Calculated properties

With transition-state theory on optB88-vdW//r2SCAN+rVV10 (no better than guessing on published processes), we obtain for the initial uptake of (ethylcyclopentadienyl)(pyrrolyl)ruthenium with no inhibitor on bare Co(0001) as against amorphous SiO2 with 4.1 × 10¹⁴ OH/cm² (precursor at 10 Pa) (remark: r2SCAN+rVV10 missed its lab check on sticking probabilities; first steps on ideal surfaces, not a film's selectivity; one patch of a glass that a learned potential made; the limits are for a further step that takes 1 s or no time; the slab has a lower form; this approach missed its lab check on selectivity; uptake on Co(0001) may be too high; uptake on SiO2 is rough) a log10 uptake-rate ratio, Co(0001) over SiO2, at 250 °C (lower bound) of 0.0 and an upper bound on log10 of the uptake-rate ratio, Co(0001) to SiO2, at 250 °C of 2.4.